Simulation summary

Compound & Symmetry & Case & Method & Remark & Result & lab value \\
\hline
InSc$_4$N$_5$ & No. 87 & - & LAK & doubtful: it includes the strain energy of another functional's geometry & heat of formation -1.65 eV atom⁻¹ & - \\
CuIr$_3$Zr$_2$Si$_4$ & No. 115 & - & PET-OMat-S (machine-learned potential) & - & mean atomic volume 15.8 Å³ per atom & - \\
Ru$_3$CoNb$_2$ & No. 65 & - & DFT-PBEsol & - & mean density of states in a window of roughly ±0.2 eV centred on E$_F$ 0.901 states/eV per atom & - \\
CdLi$_2$SiSe$_2$Te$_2$ & No. 42 & - & SG4 & doubtful & directionally averaged hole effective mass (harmonic mean) 0.657 m0 & - \\
Li$_3$NaK$_8$As$_4$ & No. 44 & - & evGW0@PBEsol & - & theoretical direct band gap 0.954 eV & - \\
ScAu$_5$S$_4$ & No. 2 & - & DFT-r2SCAN & - & mean atomic volume 21.1 Å³ per atom & - \\
GaNaSe$_2$ & No. 72 & - & r²SCAN+D3(BJ) & - & theoretical band gap E$_g$ 2.06 eV & - \\
tetragonal tungsten trioxide & No. 130 & -1.5% uniaxial strain along [001] & TPSSh & doubtful: the cell's symmetry or starting geometry may have kept it from a lower structure & theoretical band gap E$_g$ 1.33 eV & unstrained WO3 (phase not stated): band gap = 2.8 eV (orthorhombic) \\
In$_3$Cr$_2$Hf$_3$ & No. 71 & spins alternating (110) planes & DFT-HSE06 & - & magnetic moment per atom 0.00 μB per atom & - \\
fcc argon & - & - & r²SCAN+D3(BJ) & - & mean atomic volume 37.1 Å³ per atom & - \\
Mg4Ir8Al3Si & Pm-3m & - & DFT-PBEsol & - & bulk modulus 212 GPa & - \\
ZnPbTe$_2$ & No. 166 & at 1 GPa & SevenNet-0 (machine-learned potential) & - & mean atomic volume 28.7 Å³ per atom & - \\
PtIrBaSe$_6$ & No. 149 & - & DFT-HSE06 & doubtful: it includes the strain energy of another functional's geometry & heat of formation -0.52 eV atom⁻¹ & - \\
GaCoSrO$_6$ & No. 149 & - & OFR2 & - & mean density of states in a window of roughly ±0.2 eV centred on E$_F$ 0.697 states/eV per atom; degree of spin polarisation around E$_F$ -100 %; largest on-site spin moment 1.244 μ_B & - \\
Sn2CrTe2F2 & P-4m2 & +3% biaxial strain in the (001) plane & PET-OMat-S (machine-learned potential) & not the ground state & mean atomic volume 24.1 Å³ per atom & - \\
BaLaO$_2$Br & No. 107 & - & DFT-r2SCAN & doubtful: two programs disagree under PBEsol & ⟨d$_{NN}$⟩ (Ba site, 4-fold coordination) 2.549 Å & - \\